[ωB97M-V/C-PCM//B3LYP-D4] aqueous cleavage of the Si-O bond of Si(OSi(OH)3)F2-OSi(OH)3 (a cluster model of SiO2) by acid hydrolysis with H3O⁺, 3 further explicit waters, etchant at 1 mol/L, associative path (remark: this method missed its lab check; the change with temperature is unreliable; probably too high, as the hydronium must stay beside the bond): base-10 logarithm of the per-bond Eyring rate in s⁻¹ at 80 °C and an etchant concentration of 1 mol L⁻¹ = -1.3, base-10 logarithm of the per-bond Eyring rate in s⁻¹ at 160 °C and an etchant concentration of 1 mol L⁻¹ = -0.6
[HSE06] A-type lanthanum oxide, F_{i} (remark: a lower state may be missing; r2SCAN misplaces the host's 4f levels; a charge may not be stable; the host's gap may be too narrow; the guest may have taken a host atom's site; this method missed its lab check): (3+/2+) thermodynamic transition level above the valence band edge = 0.11 eV
[r2SCAN+rVV10] ethanethiol on the clean Re(0001) surface, coverage 0.95 per nm², reacted: split into C2H5S (on Re) and H (on Re), 1 S-H bond opened (remark: this method missed its lab check; other products may be lower): reaction energy for chemisorption from the gas, with reaction at the surface (negative = exothermic) = -3.24 eV
[PBEsol ΔSCF on r2SCAN geometries] rhombohedral lanthanum aluminate in R-3c, V_{La}-Hf_{Al} associate, charge -2, atom: O with 1 Al at 1.81 Å, 1 Hf at 1.97 Å and 3 La at 2.71 to 2.78 Å, 2.0 Å from the defect (remark: such values missed their lab check): O 1s XPS chemical shift relative to the defect-free host = -0.18 eV
[HSE06//r2SCAN+rVV10] initially bare Si(111), with adatoms and rest atoms (2×2), after adsorbing 7.8 I per nm², 1.53 nm² cell (remark: a rebuilt layer, which a real surface needn't reach; r2SCAN+rVV10 missed its lab check on level shifts): vacuum level shift relative to the unmodified surface, referenced to the electrostatic potential deep in the slab = 0.36 eV
[HSE06 on r2SCAN geometries] a-InGaO (In:Ga = 1:5), In atom (bonded to 6 O; 3.77 Å from the defect) at an O vacancy holding one H (charge +1; as H on metal; the missing O was bonded to 1 In and 2 Ga; nearest metals Ga at 1.9 Å, Ga at 2.1 Å, In at 2.2 Å, Ga at 3.6 Å and Ga at 3.6 Å) (remark: such values missed their lab check, which had only other elements; a learned potential made the glass): ¹¹⁵In NQCC (C_Q) = 357 MHz
[ωB97M-V/SMD//B3LYP-D4] second transition state for aqueous HF2⁻ cleaving the Si-Si bond of the Si model cluster Si(SiH3)F2-SiH3, 6 further explicit waters, etchant at 1 mol/L, associative path; at this point: Si-F forms and H transfer: bond order (Wiberg) of the Si–Si linkage to the departing fragment = 0.88, partial charge on the central Si from IAO population analysis = 1.27 e, IAO atomic charge on the departing Si atom = 0.28 e, Wiberg bond index (WBI) for the incipient Si–F bond = 0.16
[r2SCAN] ZnO in P63mc, cleavage on the (0001) plane, wurtzite structure, cut between atomic planes 1.98 Å apart, with Zn outermost on one side and O on the other (remark: on a k-mesh that may miss the band edges): calculated band gap at a rigid opening of 1.4 Å = 0.00 eV, calculated band gap at a rigid opening of 1.9 Å = 0.00 eV, calculated band gap at a rigid opening of 2.6 Å = 0.00 eV, calculated band gap at a rigid opening of 3.6 Å = 0.00 eV
[r2SCAN] amorphous mixed oxide of indium, gallium and zinc in the atomic proportions 10:1:1, O atom (bonded to 4 In; 3.74 Å from the defect) at interstitial H (charge -1; as H on metal; nearest metals In at 1.7 Å, Zn at 2.2 Å, Ga at 3.0 Å, In at 3.1 Å and In at 3.5 Å) (remark: such values missed their lab check; a learned potential made the glass; usually not the lowest form at this charge; includes a lasting rearrangement of the glass): ¹⁷O quadrupolar coupling constant C_Q = 2.20 MHz, quadrupole asymmetry parameter η = 0.19
[r2SCAN-D4//ωB97X-D3(BJ)] reactant complex of the gas-phase oxidative addition Ru(cod)(CO)2 + SiH2Cl2 → Ru(SiH2Cl)(cod)Cl(CO)2, singlet; cod: 1,5-cyclooctadiene (remark: not checked against measurements): ΔH_298 with respect to the isolated reactants = -21.5 kJ/mol
[PBEsol] α-cristobalite SiO2(101) with 4.9 single silanols per nm², band of the O-H stretch of weakly hydrogen-bonded OH bonded to Si (the highest in wavenumber of 3 such; 2 modes per cell) at the reacting site after the step Hf-O-H* + ZrCl4 → Hf-O-ZrCl3* + HCl (earlier: HfCl4 binds at O-H and loses Cl as HCl, then H2O replaces the grafted group's Cl with OH, releasing HCl (three times)), 1.6 nm² cell (remark: not checked against measurements; the product may have lower forms; rough, from few k-points): total in-plane IR intensity per cell (both components added) = 530 km/mol
[RPBE//r2SCAN+rVV10] (0001) surface of α-Al2O3, hydroxylated with 15.3 bridging OH per nm², reaction O-H* + SnMe4 → O-SnMe3* + CH4 (first ligand exchange), 1.37 nm² cell (remark: r2SCAN+rVV10 missed its lab check on barriers): activation energy from the adsorbed state = 2.51 eV, barrier height measured from the separated reactants = 2.82 eV, E(TS) − E(adsorbed products) = 2.65 eV, overall energy barrier including desorption (largest rise from any state to a subsequent one) = 2.82 eV